Formula	Symmetry	Case	Functional	Result
MgCdZn₂S₄	Pm	-	DFT (PBE)	cell parameter a 5.613 angstrom; unit-cell edge length b 3.967 angstrom; length of lattice vector c 7.993 angstrom; crystal density 3.692 g/cm3; mean nearest-neighbour (NN) spacing 2.394 angstrom; angle between the a and c axes of the conventional cell 90.02 degrees
ScGaP₂O₈	P4̄	-	DFT (PBEsol)	cell parameter a 5.171 angstrom; length of lattice vector c 7.720 angstrom; crystal density 2.450 g/cm3; mean nearest-neighbour (NN) spacing 1.599 angstrom; shortest Sc–neighbor distance in the first coordination shell 1.954 angstrom; distance from scandium to the furthest atom in its first coordination sphere 1.954 angstrom
CdIn₂Se₂Te₂	C2	-1.5% uniaxial deformation along [100]	DFT (PBE)	cell parameter a 8.523 angstrom; unit-cell edge length b 12.24 angstrom; length of lattice vector c 6.151 angstrom; crystal density 5.373 g/cm3; mean nearest-neighbour (NN) spacing 2.703 angstrom; shortest Te–neighbor distance in the first coordination shell 2.816 angstrom
Bi₂InSb₃Te₉	-	freestanding sheet	DFT (PBEsol)	cell parameter a 4.268 angstrom; unit-cell edge length b 22.17 angstrom; mean nearest-neighbour (NN) spacing 2.995 angstrom; separation of the outermost nuclei along the surface normal 7.402 angstrom